Within GGA-PBE, ScGaN2 (space group R-3m, rhombohedral) (+0.5% biaxial strain parallel to (0001)) is found to have a relative change in the (0001) interplanar spacing of -0.221 %.

Within rev-vdW-DF2, Hf2Si3C4Ge (space group R3m) (+3% biaxial strain in the (0001) plane) is found to have a relative change in the (0001) interplanar spacing of -1.487 %.

V2WMoS8 (space group P-6m2, hexagonal) (-2% biaxial strain parallel to (0001)) was studied in PBE+D3(BJ), where its relative change in the (0001) interplanar spacing equals 0.730 %.

Within rev-vdW-DF2, Ge2Bi2Te5 (space group R3m, rhombohedral) (+1% biaxial strain parallel to (0001)) is found to have a relative change in the (0001) interplanar spacing of -0.871 %.

PbHgTe2 (space group R3m, rhombohedral) (+2.4% biaxial strain parallel to (0001)) was studied in r2SCAN+D3(BJ), where its relative change in the (0001) interplanar spacing equals -2.277 %.

Within PBE+D3(BJ), Ga4SeS3 (space group P3m1) (-1.6% biaxial strain in the (0001) plane) is found to have a relative change in the (0001) interplanar spacing of 0.798 %.

Within r²SCAN, AlSc4N5 (space group R-3m, rhombohedral) (+2% biaxial strain parallel to (0001)) is found to have a relative change in the (0001) interplanar spacing of -0.767 %.

Within GGA-PBEsol, Ge3Si3N8 (space group R3) (-3.6% biaxial strain in the (0001) plane) is found to have a relative change in the (0001) interplanar spacing of 2.024 %.

Cd5HgS2Se4 (space group P3m1, trigonal) (+1.6% biaxial strain parallel to (0001)) was studied in GGA-PBE, where its relative change in the (0001) interplanar spacing equals -1.325 %.

Within GGA-PBE, PbSiC2 (space group R3m) (-2% biaxial strain in the (0001) plane) is found to have a relative change in the (0001) interplanar spacing of 0.673 %.

Within GGA-PBEsol, TaW4C5 (space group P-6m2) (+1.5% biaxial strain in the (0001) plane) is found to have a relative change in the (0001) interplanar spacing of -0.538 %.

In2Ga2SSe3 (space group P3m1) (-1% biaxial strain in the (0001) plane) was studied in PBE+D3(BJ), where its relative change in the (0001) interplanar spacing equals 0.575 %.

Ti4C3N (space group R-3m) (-3% biaxial strain in the (0001) plane) was studied in GGA-PBE, where its relative change in the (0001) interplanar spacing equals 1.578 %.

Within GGA-PBE, Ti3Co3Si2Ge (space group P-6) (-1% biaxial strain in the (0001) plane) is found to have a relative change in the (0001) interplanar spacing of 0.966 %.

Zn5Se2Te3 (space group R3m) (-1.2% biaxial strain in the (0001) plane) was studied in GGA-PBEsol, where its relative change in the (0001) interplanar spacing equals 0.781 %.

Within GGA-PBE, HfSiO4 (space group R-3m, rhombohedral) (+1.5% biaxial strain parallel to (0001)) is found to have a relative change in the (0001) interplanar spacing of -1.756 %.

Within GGA-PBE, SnC (space group R3m, rhombohedral) (-1.5% biaxial strain parallel to (0001)) is found to have a relative change in the (0001) interplanar spacing of 0.530 %.

Ga6N5P (space group P3m1) (+3% biaxial strain in the (0001) plane) was studied in GGA-PBEsol, where its relative change in the (0001) interplanar spacing equals -1.437 %.

Bi8Te9 (space group R-3m, rhombohedral) (+2% biaxial strain parallel to (0001)) was studied in r2SCAN+D3(BJ), where its relative change in the (0001) interplanar spacing equals -2.386 %.

Within rev-vdW-DF2, NiTiCl6 (space group R3, rhombohedral) (+3% biaxial strain parallel to (0001)) is found to have a relative change in the (0001) interplanar spacing of -1.127 %.

Within GGA-PBE, BiRuO3 (space group R3c) (-0.8% biaxial strain in the (0001) plane) is found to have a relative change in the (0001) interplanar spacing of 1.239 %.

Within r²SCAN, La2In (space group P6_3/mmc, hexagonal) (+3% biaxial strain parallel to (0001)) is found to have a relative change in the (0001) interplanar spacing of -1.715 %.

CuGaS2 (space group R-3m, rhombohedral) (+1.5% biaxial strain parallel to (0001)) was studied in r²SCAN, where its relative change in the (0001) interplanar spacing equals -1.140 %.

Within PBE+D3(BJ), TlGaSeTe (space group P3m1, trigonal) (-1.2% biaxial strain parallel to (0001)) is found to have a relative change in the (0001) interplanar spacing of 0.952 %.